DFT results

| formula | case | theory | remark | result |
|---|---|---|---|---|
| Ge(100)-p(2×2) + 12.5 I/nm², adsorbed on the bare buckled-dimer surface | reaction I(g) → I(surface), 1.28 nm² surface cell | HSE06//r2SCAN+rVV10 | r2SCAN+rVV10 missed its lab check on metals; a lower structure may exist; a rebuilt layer, which a real surface needn't reach | mean differential reaction energy over the range from zero to this coverage -1.77 eV |
| H-terminated 4H-SiC(000$\bar{1}$) (one H per top C atom) after adsorption of 6.1 O per nm² | reaction H2O(g) → O(surface) + H2(g), 0.98 nm² surface cell | r2SCAN+rVV10 | this method missed its lab check on metals; a rebuilt layer, which a real surface needn't reach; on the hexagonally stacked one of this polytype's two terraces; this coverage is unstable against its neighbours, or a lower structure was missed | mean differential reaction energy over the range from zero to this coverage 0.10 eV |
| initially bare Si0.5Ge0.5(100), with buckled dimers (p(2×2)), after adsorbing 3.3 O per nm² | reaction 1/2 O2(g) → O(surface), 1.23 nm² cell | rev-vdW-DF2//r2SCAN+rVV10 | r2SCAN+rVV10 missed its lab check on metals; a rebuilt layer, which a real surface needn't reach; one random arrangement of the alloy | mean differential reaction energy over the range from zero to this coverage -3.78 eV; average ΔE of reaction over the coverage range from 1.6 per nm² to the present coverage -3.86 eV |
| clean GaN(10$\bar{1}$0) surface after uptake of 8.1 H atoms/nm² | reaction 1/2 H2(g) → H(surface), 0.99 nm² surface cell | (RPA+rSE)@PBEsol//r2SCAN+rVV10 | not checked against measurements | mean differential reaction energy over the range from zero to this coverage -0.86 eV |
| Si(100)-p(2×2) + 0.8 S/nm², adsorbed on the bare buckled-dimer surface | reaction S(g) → S(surface), 1.18 nm² surface cell | HSE06//r2SCAN+rVV10 | r2SCAN+rVV10 missed its lab check on metals | mean differential reaction energy over the range from zero to this coverage -4.77 eV |
| initially bare Au(100), after adsorbing 0.7 Cl per nm² | reaction 1/2 Cl2(g) → Cl(surface), 1.34 nm² cell | rev-vdW-DF2//r2SCAN+rVV10 | r2SCAN+rVV10 missed its lab check | mean differential reaction energy over the range from zero to this coverage -1.30 eV |
| surface formed by adsorbing HBr on bare MgO(100) at an areal density of 11.4 nm⁻² | reaction HBr(g) → HBr(surface, split or whole), 1.41 nm² surface cell | HSE06//r2SCAN+rVV10 | not checked against measurements; a rebuilt layer, which a real surface needn't reach | average ΔE of reaction over the coverage range from 8.5 per nm² to the present coverage -0.32 eV |
| α-quartz SiO2(10-10) with 7.6 vicinal silanols per nm², after replacing 0.8 OH per nm² by Cl | reaction OH(surface) + HCl(g) → Cl(surface) + H2O(g), 1.31 nm² surface cell | r2SCAN+rVV10 | not checked against measurements | mean differential reaction energy over the range from zero to this coverage 0.52 eV |
| rearranged NH$_{2}$- and NH-terminated amorphous Si$_{3}$N$_{4}$ surface at an adsorbed HF coverage of 5.2 nm⁻² | reaction HF(g) → HF(surface, split or whole), 1.16 nm² surface cell | HSE06//r2SCAN+rVV10 | not checked against measurements; a rebuilt layer, which a real surface needn't reach; its edge-sharing tetrahedra may be unusually reactive; one patch of a glass that a learned potential made; the starting surface has a lower form | average ΔE of reaction over the coverage range from 3.4 per nm² to the present coverage -1.11 eV |
| initially bare α-MoO3(010), after replacing 1.5 O per nm² by S | reaction O(surface) + H2S(g) → S(surface) + H2O(g), 1.29 nm² surface cell | HSE06//r2SCAN+rVV10 | not checked against measurements; the slab may be too thin | mean differential reaction energy over the range from zero to this coverage -0.07 eV; average ΔE of reaction over the coverage range from 0.8 per nm² to the present coverage -0.08 eV |